First-principles data

At the DFT (r2SCAN) level, SrCaRuO4 (space group I4mm) shows a strontium electric field gradient (Vzz) of -4.85 ×10²¹ V/m², a η of the EFG at Sr of 0.00, a magnitude of the Sr quadrupole coupling constant of 35.7 MHz, a Sr NQR frequency ν_NQR (highest line) of 5.96 MHz, a calcium electric field gradient (Vzz) of -2.62 ×10²¹ V/m² and a η of the EFG at Ca of 0.00.
At the DFT (r2SCAN) level, Ta2Mn3Sn (space group No. 194) shows a ΔEf of -0.05 eV per atom.
At the DFT (r2SCAN) level, BaRh5P3 (space group Cmcm) shows a number of electrons in occupied 5p states per Ba atom of 6.0, an occupied Ba 5p band center relative to the Fermi level of -13.08 eV, a number of electrons in occupied 4d states per Rh atom of 8.3, an occupied Rh 4d band center relative to the Fermi level of -2.88 eV, a number of electrons in occupied 3p states per P atom of 3.5 and an occupied P 3p band center relative to the Fermi level of -4.73 eV.
At the DFT (r2SCAN) level, Sr2CeO4 (space group No. 55) shows a hole mass along the b-axis of 4.7 m_0, a hole eff. mass (a direction) of 5.0 m_0 and a hole eff. mass (c direction) of 5.2 m_0.
According to DFT (r2SCAN), TiMoP (space group No. 189) has a ρλ product along the least favorable axis of 41.1 ×10⁻¹⁶ Ω m².
According to DFT (r2SCAN), KTbCu2F8 (space group No. 97) has a conduction-band density-of-states effective mass of 33 m_0, an effective DOS Nc (T = 300 K) of 4.7e+21 cm^-3, a CB1–CB2 separation within the CBM spin channel of 0.00 eV, a hole density-of-states effective mass of 24 m_0, a valence band effective density of states Nv at 300 K of 3e+21 cm^-3 and a separation of the two highest valence bands in the VBM spin channel of 0.00 eV.
At the DFT (r2SCAN) level, Ca4NiAg (space group No. 15) shows a mean atoms-in-molecules (AIM) basin volume for Ca of 19.7 Å3, a mean atoms-in-molecules (AIM) basin volume for Ni of 41.2 Å3 and a mean atoms-in-molecules (AIM) basin volume for Ag of 56.0 Å3.
At the r²SCAN+rVV10 level, C2H2KN5O2 (space group No. 14) shows a second-order elastic constant C46 of -0.5 GPa.
According to hybrid DFT (HSE06), Zn2P2S6 (space group No. 12) has a computed smallest direct band-gap energy Eg,dir of 3.57 eV and a computed electronic band gap Eg with SOC included of 3.18 eV. Experiment gives it an optical gap of 3.4 eV.
At the r²SCAN+U level, MnMoF6 (space group No. 148) shows an average spin moment per Mn atom including induced moments of 5 μB and an average spin moment per Mo atom including induced moments of 2 μB.
According to DFT (r2SCAN), Ca4RhAg (space group No. 15) has a 400–700 nm absorption cross section per volume of a sphere in water in the small-particle limit of 39 μm²/μm³ and a 700–1350 nm absorption cross section per volume of a sphere in water in the small-particle limit of 6.4 μm²/μm³.
At the r²SCAN+rVV10 level, Cs2Pa2USe6 (space group No. 12) shows a local magnetic moment on Pa of 1.23 μB and a local magnetic moment on U of 2.63 μB.
At the DFT (r2SCAN) level, YGa4Al (space group No. 51) shows a hyperbolic window width of 0.00 eV and a mean ε2 over 800–2500 nm (interband only, no Drude term) of 85.
According to r²SCAN+rVV10, La3Bi7 (space group Cmmm) has a real part of the relative permittivity at 633 nm of -4.9 and an imaginary dielectric function ε2(633 nm) of 22.
At the r²SCAN+U level, BaHo2NiO5 (space group Immm) shows a Pugh's ratio B/G of 1.89, a vl of 5.55 km s⁻¹, a transverse sound velocity of 3.09 km s⁻¹, an average sound speed v_avg of 3.44 km s⁻¹, a Debye temperature of 431 K and a theoretical minimum κL of 1.2 W/(m K).
According to DFT (r2SCAN), Pa8HfS17 (space group No. 12) has a local magnetic moment on Hf of 0.11 μB.
According to r²SCAN+U, LaCu3O4 (space group No. 223) has a η of the EFG at O of 0.00, a magnitude of the O quadrupole coupling constant of 5.02 MHz and an O NQR frequency ν_NQR (highest line) of 1.51 MHz.
At the DFT (r2SCAN) level, YIr4Sn6 (space group No. 121) shows a K0 of 137 GPa.
At the r²SCAN+rVV10 level, Cs2GeCl5F (space group No. 107) shows an E_hull of 17 meV per atom, an atomisation energy per atom of 3.40 eV per atom and a crystallographic density Dx of 3.50 g cm⁻³.
At the DFT (r2SCAN) level, the 99Ru Mössbauer spectrum of RuRhPt (space group Pmmn) shows an isomer shift at Ru nuclei with respect to a metallic Ru absorber of -0.14 mm/s, a nuclear quadrupole coupling constant of ruthenium of 0.13 mm/s, a ruthenium electric field gradient (Vzz) of 1.63 ×10²¹ V/m² and a η of the EFG at Ru of 0.75.
According to DFT (r2SCAN), Ag7Au3In2 (space group No. 65) has a NN Au–In separation of 2.82 Å, a NN Ag–Ag separation of 2.84 Å and a NN Ag–Au separation of 2.84 Å.
According to r²SCAN+rVV10, Sn3Bi8 (space group No. 2) has a ΔEf of 0.10 eV per atom.
At the r²SCAN+rVV10 shifted to the HSE06 gap level, K2CeBiS4 (space group P2/m) shows a static index of refraction (electronic only) of 2.21, an electronic dielectric constant of 4.88, a 589 nm refractive index of 2.29, a long-wavelength refractive-index anisotropy of 0.156, a 589 nm birefringence of 0.186 and a constringence of 20.
According to r²SCAN+rVV10, Sn4SbTeSe2 (space group No. 10) has a Fermi-level density of states of 0.38 per eV per atom.